DFT results

B2GP-PLYP-D3(BJ)//ωB97X-D3(BJ) predicts that the vapor-phase elimination of atomic F from TiF₄(NH₃) to give TiF₃(NH₃) (remark: not checked against measurements) has a ΔE_diss(0 K) of 5.43 eV. DFT (PBEsol) gives a 6-atom Au cluster on Ir(111) (unreacted with the surface) (remark: the same calculation in r2SCAN+rVV10 missed its lab check; a larger cell may hold a lower, longer shape) an energy of the heaped or upright form less the flat-lying form of 0.33 eV.